Task: estimate the HSE06 result for C(O)–Ta(Hf) in monoclinic hafnium oxide (P2_1/c) (charge -2, spin 1/2, on the O site with 4 Hf at a mean 2.20 Å, about C1 symmetry, nucleus: Hf with 6 O at 2.06 to 2.27 Å and 1 C at 2.19 Å, 3.42 Å from the atom with the most spin) (remark: hardly checked against measurements for such a metal; the isotropic part lacks core polarization).
Answer: ¹⁷⁷Hf Fermi contact hyperfine interaction 12.0 MHz and ¹⁷⁷Hf dipolar HFC A_dip (A∥ = A_iso + 2A_dip) -0.94 MHz